A silicon dopant on an aluminum site (Si(Al)) in tetragonal Fe7Al in I4/mmm, #139 (1 out of 4) was studied in r2SCAN (remark: doubtful), where its substitution energy equals -0.19 eV.
A rubidium dopant on a radium site (Rb(Ra)) (5-fold site) in monoclinic Ra2CaBi2 in Cc, #9 (1 out of 12) was studied in PBEsol, where its substitution energy equals 1.53 eV.
A sodium dopant on a cadmium site (Na(Cd)) in tetragonal CdIn2O4 (cadmium indate) in I4_1/amd, #141 (1 out of 4) was studied in vdW-DF-cx (remark: doubtful: it includes the strain energy of another functional's geometry), where its substitution energy equals 0.93 eV.
Within PBEsol, Ba substituting for K (8-fold site) in K3ZnF6 in I4/m (1 in 9) is found to have a substitution energy of -5.63 eV.
A sulfur dopant on a chlorine site (S(Cl)) (site 2 of 2) in rhombohedral RbCl (rubidium chloride) in R3m, #160 (1 out of 14) was studied in MACE-MPA-0 (machine-learned potential), where its substitution energy equals 3.18 eV.
A sodium dopant on a strontium site (Na(Sr)) in cubic SrCa7 in Fm-3m, #225 (1 out of 4) was studied in MACE-MPA-0 (machine-learned potential), where its substitution energy equals 0.14 eV.
Within r2SCAN, Fe substituting for Rh in VRh2Ga in I4/mmm (1 in 16) is found to have a substitution energy of 1.01 eV.
Sn substituting for Al in YPd5Al2 in Fmmm (1 in 8) was studied in N12 (remark: doubtful: it includes the strain energy of another functional's geometry), where its substitution energy equals 0.98 eV.